tetragonal RuHfZr$_{4}$ (P4/mmm); PET-MAD-S 1.6 (machine-learned potential); K$_{0}$ 90 GPa
Sc6AlN7 (R-3); DFT (PBEsol); K$_{0}$ 216 GPa
tetragonal In$_{4}$ScN$_{5}$ (I4/m); PET-MAD-S 1.6 (machine-learned potential); K$_{0}$ 178 GPa
hexagonal CaLiAs (P$\bar{6}$m2); PET-OMat-S (machine-learned potential); K$_{0}$ 42 GPa
hexagonal AlRbSi (P6$_{3}$/mmc); DFT (PBEsol); K$_{0}$ 33 GPa
monoclinic Ag$_{2}$CuGd$_{3}$O$_{6}$ (C2/m); DFT (PBEsol); K$_{0}$ 116 GPa
Ni6In5Sn (R32); DFT (PBEsol); K$_{0}$ 112 GPa
tetragonal Mo$_{2}$W$_{2}$GeSi$_{7}$ (P4mm); PET-MAD-S 1.6 (machine-learned potential); K$_{0}$ 192 GPa
trigonal Nb$_{3}$HfC$_{2}$N$_{2}$ (P3m1); MACE-MPA-0 (machine-learned potential); K$_{0}$ 251 GPa
orthorhombic MgHg$_{2}$Se$_{2}$Te (Immm); SevenNet-0 (machine-learned potential); K$_{0}$ 53 GPa
tetragonal B$_{7}$N$_{5}$P$_{2}$ (I$\bar{4}$m2); PET-OMat-S+D3(BJ) (machine-learned potential); K$_{0}$ 273 GPa
tetragonal Cu$_{4}$PtRuMg$_{2}$ (I4/mmm); SevenNet-l3i5 (machine-learned potential); K$_{0}$ 131 GPa